At the r2SCAN level, AlCu2W (P4/mmm) shows a calculated density of 10.72 g/cm³, a mean NN distance of 2.549 Å, a lattice parameter a of 2.776 Å, a cell parameter along the c axis of 6.793 Å and a mean distance between the tungsten site and the 12 closest atoms of 2.723 Å. At the LDA level, NiFe2B (Pnma) (+3% [001]/[100] shear strain) shows a net magnetic moment μ of 1.06 Bohr magnetons per atom. According to rev-vdW-DF2, InW3 (P4/mmm) has a mean atomic volume of 17.1 Å^3/atom. At the LDA+U level, NdOAt (P4/nmm) shows a net magnetic moment μ of 1.00 Bohr magnetons per atom. According to HSE06, Co4Au (I4/m) (spins alternating (001) planes) (remark: doubtful: it includes the strain energy of another functional's geometry) has an energy relative to the ferromagnetically initialized state of 294.1 meV per Co atom. According to HSE06, Y2P (P4/nmm) has a calculated bandgap energy of 0.00 eV. At the HSE06 level, LiGaTe2 (lithium gallium telluride) (I4/mcm) (at the lattice parameters of InGaTe2) shows a calculated Eg^dir of 1.150 eV. In the lab, unstrained LiGaTe2 (chalcopyrite, I-42d) shows a band gap of 2.41 eV (single crystal, 298 K). According to optPBE-vdW, Ni5CoS8 (F-43m) (under uniaxial strain of +2.4% in the [110] direction) has an average DOS within approximately ±0.4 eV of the Fermi level of 0.601 states/eV per atom. At the LDA level, Al4Co5Ti3 (Pmm2) shows a net magnetic moment μ of 0.05 Bohr magnetons per atom. At the MACE-MPA-0 (machine-learned potential) level, ordered RhPdSb0.5As0.5 (P4mm) (remark: doubtful: the cell is unstable against strain in DFT) shows a C11 of 167.7 GPa, a C12 of 111.3 GPa, a C13 of 103.8 GPa, a C33 of 224.1 GPa and a C44 of -40.85 GPa. According to r2SCAN, ThOF2 (thorium oxydifluoride) (Pmmn) has a formation energy from the elements of -4.29 eV atom⁻¹. Measurements on ThOF2 (phase not stated) find a formation enthalpy of -1669 kJ/mol (298 K). According to vdW-DF-cx, anti-Ruddlesden–Popper Ca4As2O (I4/mmm) ((100) biaxial strain, ε = -0.75%) has a hole effective mass (harmonic mean over directions) of 0.354 m₀.